First-principles data

With HSE06, we obtain for the (Sn(Si)–Co(i)) defect complex in diamond cubic Si (charge +1, spin 1, about C2v symmetry, nucleus: Si with 4 Si at 2.36 to 2.39 Å and 1 Co at 2.70 Å, 2.7 Å from the atom with the most spin) (remark: the isotropic part lacks core polarization) a ²⁹Si A-tensor principal component of least magnitude of -4.43 MHz, a ²⁹Si principal hyperfine coupling constant (intermediate in magnitude) of -5.98 MHz and a silicon-29 hyperfine interaction along the principal axis of strongest coupling of -6.73 MHz. Calculations on B on Si's site next to a vacancy of Si in 3C-SiC (F-43m) (3C polytype, charge -1, spin 1, about Cs symmetry, nucleus: Si with 4 C at 1.85 to 1.90 Å, 3.72 Å from the atom with the most spin, mean of 4 alike) with HSE06 (remark: the ground state is unsure; may be spin-contaminated; the isotropic part lacks core polarization) yield a ²⁹Si A-tensor principal component of least magnitude of 14.4 MHz, a ²⁹Si principal hyperfine coupling constant (intermediate in magnitude) of 14.8 MHz and a silicon-29 hyperfine interaction along the principal axis of strongest coupling of 15.6 MHz.